Computed values

Calculations on ordered Mg₀.₅Cd₀.₅S (P3m1, no. 156) ((101̄0) biaxial strain, ε = +1%) with DFT-HSE06 yield a mean electron mass of 0.22 electron masses. Calculations on TiMnInC (P63mc) with DFT-r2SCAN yield an energy of formation of -0.4 eV per atom. Calculations on Sr3WO6 (Fm-3m) with HSE06@PBE yield a calculated band gap of 4.6 eV. With DFT-PBEsol, we obtain for MgCd2Zn2O5 (I-4m2) (+0.8% biaxial strain in the (001) plane) a volume of 14 Å³ per atom. With MS-B86bl, we obtain for TiPtAl (P63/mmc) a density of states within about 0.2 eV of the Fermi level of 0.664 states/eV per atom. With PET-OMat-S (machine-learned potential), we obtain for Co₃Ni₃GeSi₅ (Pmm2, no. 25) a volume of 12 Å³ per atom. With r2SCAN+SOC, we obtain for the Pt-Al compound Pt₇Al (Fm3̄m, no. 225) (+2% [111] uniaxial strain) a volume of 15 Å³ per atom. Calculations on the Co-Ag-Rh compound Co₂Ag₂Rh₃ (Cm, no. 8) (fixed Co₂Ag₂Cu₃ cell) with HSEsol yield a calculated band gap of 0.0 eV.